Calculated properties

Within PBE, LaYO3 in P3m1, #156 (uniaxial strain ∥ [1-100]: +2.4%) is found to have a static εr of 24.3. Measurements on LaYO3 (Pnma) find a static permittivity of 29 (film, La2O3 and Y2O3 combined 1:1). 4H-SiC was studied in PBE+D3(BJ), where its static εr equals 10.4. Experimentally, it has a static permittivity of 10.2 (4H). Zn4TeSe3 in P-43m, #215 was studied in PBEsol (remark: doubtful), where its static εr equals 11.0. cubic perovskite CsCdF3 in Pm-3m, #221 (+1.2% [001]/[110] shear strain) was studied in PBE, where its static εr equals 10.0. Within PBEsol, YInAlN3 in P3m1, #156 is found to have a static εr of 40.1. ScInAl2N4 in P3m1 (at 3 GPa) was studied in PBEsol, where its static εr equals 11.1. ScGaN2 in P3m1, #156 was studied in PBEsol, where its static εr equals 12.9. Within PBEsol, wolframite-type ScNbO4 in P2/c, #13 is found to have a static εr of 26.3. KI in P63/mmc was studied in PBE, where its static εr equals 5.9. In the lab, KI (NaCl structure, Fm-3m) shows a static permittivity of 4.89 (298 K, at 1.6 kHz). Within PBEsol, GaAlP2 in R3m (-3.6% biaxial strain in the (0001) plane) is found to have a static εr of 11.3. Within LDA, Mg5ZnO6 in P-3m1, #164 is found to have a static εr of 11.2. Within r2SCAN, B1 AgCl is found to have a static εr of 10.9. Measurements on it find a static permittivity of 11.15 (298 K).